According to DFT-PBEsol, monoclinic Ag4C2O5S (Pm) has a hole mass (harmonic mean over directions) of 0.881 m_e, a shear modulus (Hill average) of 9.97 GPa, a Young's modulus (Hill average) of 28.05 GPa, a highest zone-centre vibration of the computed cell of 1582 cm⁻¹, a Poisson's ratio (Hill average) of 0.406 and a longitudinal speed of sound in a polycrystal of 3.320 km/s.

At the vdW-DF3-opt1 level, rhombohedral CaClMgSb (R-3m) shows a hole mass (harmonic mean over directions) of 0.430 m_e.

According to DFT-PBEsol, monoclinic Mg2PbSe4Sn (P2/m) has a hole mass (harmonic mean over directions) of 0.225 m_e, a shear modulus (Hill average) of 30.39 GPa, a Young's modulus (Hill average) of 77.89 GPa, a Poisson's ratio (Hill average) of 0.281 and a longitudinal speed of sound in a polycrystal of 4.091 km/s.

According to DFT-r2SCAN, monoclinic Cl2F4Rb2Zr (C2/m) (remark: doubtful: two programs disagree under PBEsol) has a hole mass (harmonic mean over directions) of 6.006 m_e.

At the DFT-PBEsol level, rhombohedral Mg2Se3Te2Zn3 (R3m) shows a hole mass (harmonic mean over directions) of 0.343 m_e, a shear modulus (Hill average) of 18.86 GPa, a Young's modulus (Hill average) of 50.25 GPa, an elastic constant C11 of 80.27 GPa and an elastic constant C12 of 35.39 GPa.

At the rev-vdW-DF2 level, trigonal S4Se4Sn3Zr (P3m1) (remark: doubtful) shows a hole mass (harmonic mean over directions) of 0.514 m_e.

According to TPSS, rhombohedral MgPb3S2Se2 (R-3m) (remark: doubtful: the gap is so narrow that the bands may be inverted) has a hole mass (harmonic mean over directions) of 0.216 m_e.

According to DFT-r2SCAN, rhombohedral As2BrCa4I (R-3m) has a hole mass (harmonic mean over directions) of 0.654 m_e.

According to DFT-r2SCAN, rhombohedral BeS3Zn2 (R3m) has a hole mass (harmonic mean over directions) of 0.533 m_e.

At the DFT-r2SCAN level, monoclinic ordered Mo0.75W0.25O3 (Pm) (remark: doubtful) shows a hole mass (harmonic mean over directions) of 1.527 m_e.

At the DFT-r2SCAN level, CaZnSbH (R-3m) shows a hole mass (harmonic mean over directions) of 0.179 m_e.

At the rSCAN level, Ca3SeC3 (Cmmm) shows a hole mass (harmonic mean over directions) of 0.909 m_e.

According to MS0, tetragonal ClLiNa2O (P4/mmm) (remark: doubtful) has a hole mass (harmonic mean over directions) of 2.949 m_e.

At the DFT (LDA) level, trigonal Ba3HfO9TiZr (P3m1) shows a hole mass (harmonic mean over directions) of 1.216 m_e.

At the DFT-r2SCAN level, monoclinic ordered Cs0.75Rb0.25Br2 (Cm) (remark: doubtful) shows a hole mass (harmonic mean over directions) of 1.009 m_e.

According to DFT-r2SCAN, monoclinic CdK2STe2Zn (Cm) has a hole mass (harmonic mean over directions) of 0.523 m_e, a highest zone-centre vibration of the computed cell of 341.9 cm⁻¹ and an energy of mixing from K2Cd2STe2 and K2Zn2STe2 in the C2/m structure of 7.092 meV/atom.

At the DFT-PBEsol level, Ge3Si (P-4m2) (at 6 GPa) shows a hole mass (harmonic mean over directions) of 0.123 m_e.

At the DFT (LDA) level, ScInGaAl3P6 (P3) shows a hole mass (harmonic mean over directions) of 0.750 m_e and an energy of mixing from In2GaAl3P6 and Sc2GaAl3P6 in the P31m structure of 2.408 meV/atom.

At the TASK level, tetragonal CdMg2O4Zn (I-42m) shows a hole mass (harmonic mean over directions) of 1.065 m_e.

According to DFT-r2SCAN, rhombohedral Al3B2P5 (R3m) has a hole mass (harmonic mean over directions) of 0.348 m_e.

According to DFT-r2SCAN, orthorhombic Ca4N2Se (Cmcm) has a hole mass (harmonic mean over directions) of 1.200 m_e.

At the r2SCAN+rVV10 level, rhombohedral CdO6Sn2Zn (R3) shows a hole mass (harmonic mean over directions) of 2.590 m_e.

According to DFT-PBEsol, In3YSb2S6 (Cm) has a hole mass (harmonic mean over directions) of 0.315 m_e, a shear modulus (Hill average) of 16.72 GPa, a Young's modulus (Hill average) of 42.92 GPa, a Poisson's ratio (Hill average) of 0.284 and a longitudinal speed of sound in a polycrystal of 3.381 km/s.

According to DFT-r2SCAN, monoclinic BaCaSSe3Sr2 (Pm) has a hole mass (harmonic mean over directions) of 0.495 m_e, a highest zone-centre vibration of the computed cell of 222.5 cm⁻¹ and an energy of mixing from BaSr2CaSe4 and BaSr2CaS4 in the P2/m structure of 11.03 meV/atom.

At the DFT-r2SCAN level, triclinic CsGeS2Te (P1) (remark: doubtful) shows a hole mass (harmonic mean over directions) of 0.713 m_e.

At the DFT-r2SCAN level, monoclinic Br5Li2NaTl2 (Cm) shows a hole mass (harmonic mean over directions) of 0.821 m_e and a highest zone-centre vibration of the computed cell of 316.0 cm⁻¹.

At the DFT-r2SCAN level, RbK2LuBr6 (R3) (remark: doubtful) shows a hole mass (harmonic mean over directions) of 7.745 m_e.

According to TASK, LiTl2GaF6 (P-3m1) (remark: doubtful) has a hole mass (harmonic mean over directions) of 1.838 m_e.

At the DFT-PBEsol level, CdZn3SeTeS2 (Amm2) shows a hole mass (harmonic mean over directions) of 0.242 m_e, a shear modulus (Hill average) of 24.95 GPa, a Young's modulus (Hill average) of 66.05 GPa, a highest zone-centre vibration of the computed cell of 291.4 cm⁻¹, an energy of mixing from CdZn3SeTe3 and CdZn3SeS3 in the Amm2 structure of 6.031 meV/atom and a Poisson's ratio (Hill average) of 0.324.

At the r2SCAN+SOC level, rhombohedral C7Hf5Ti2 (R3m) shows a hole mass (harmonic mean over directions) of 1.185 m_e.

According to AM05, rhombohedral HfMgO3 (R-3) (remark: doubtful) has a hole mass (harmonic mean over directions) of 2.118 m_e.

At the MVS level, CsKTe (P4/nmm) shows a hole mass (harmonic mean over directions) of 1.723 m_e.